the aqueous cleavage of the Si-N bond of Si(OH)3-NH2 (a cluster model of silicon nitride) by HF2⁻, 1 further explicit water, etchant at 1 mol/L, associative path by ωB97M-V/SMD//B3LYP-D4 (remark: this method missed its lab check; with so few waters the separated reactants lie too high, so the etchant seems too reactive) -> free energy of the pre-reaction complex with respect to the isolated reactants at 25 °C 7.3 kJ mol⁻¹, G_rel of the Si–F bond-forming, H-transfer transition state TS1 (25 °C, zero at separated reactants) 47.1 kJ mol⁻¹, free energy of intermediate 1 (adduct) at 25 °C with respect to the separated reactants 24.2 kJ mol⁻¹, free energy of the second transition state (2 hydrogen transfers) with respect to the isolated reactants at 25 °C 43.0 kJ mol⁻¹, Gibbs energy ΔG of the 2nd intermediate (addition complex) relative to the infinitely separated reactants at 25 °C -19.2 kJ mol⁻¹, free energy at 25 °C of the third activated complex (cleavage of the Si-N bond) with the separated reactants taken as zero -7.7 kJ mol⁻¹
beta-Si3N4, P–Ti complex (P_Si–Ti_Si), charge 0, spin 1/2, about C1 symmetry, nucleus: Si with 4 N at 1.68 to 1.74 Å, 3.13 Å from the atom with the most spin by r2SCAN on HSE06 geometries (remark: the isotropic part lacks core polarization) -> Fermi-contact hyperfine coupling a for silicon-29 -17.0 MHz, b(²⁹Si) (A∥ = a + 2b) -1.18 MHz
amorphous In-Zn oxide (In:Zn = 1:3), hydroxyl's O at interstitial H (charge +1) by r2SCAN with half a core hole (remark: such values missed their lab check; a learned potential made the glass; some sites include a lasting rearrangement of the glass) -> 8-site average of the K-edge NEXAFS centroid shift for O bonded to 1 In and 2 Zn, with respect to the same atom in the defect-free cell 1.32 eV, per-atom defect-induced shift of the O K-edge centroid, averaged over the 12 O sites coordinated by 3 Zn 1.35 eV
hexagonal GeO2, Y-on-Ge substitution (Y_Ge), charge 0, spin 1/2, about C1 symmetry, nucleus: Ge with 4 O at 1.74 Å, 3.69 Å from the atom with the most spin by HSE06 hybrid DFT (remark: a lower, rearranged state exists) -> net unpaired spin inside the atomic Voronoi polyhedron 0.000 electrons